First-principles data

Task: estimate the r2SCAN result for Ag2Cu(NO3)4 [P-1].
Answer: B0 22 GPa

Task: estimate the r2SCAN result for Sc6Mg2C [Fm-3m, No. 225].
Answer: ratio of absorption cross-section to particle volume for a small sphere suspended in water at wavelengths of 400 to 700 nm 23 μm²/μm³ and ratio of absorption cross-section to particle volume for a small sphere suspended in water at wavelengths of 700 to 1350 nm 6.3 μm²/μm³

Q: What does r2SCAN+rVV10 give for La4SbP2Se [P2/m]?
A: The B0 is 72 GPa.

Q: What does r2SCAN+U give for CrTaMoO6 [C2/c, No. 15]?
A: The magnetization M is 0.6 μ_B/atom.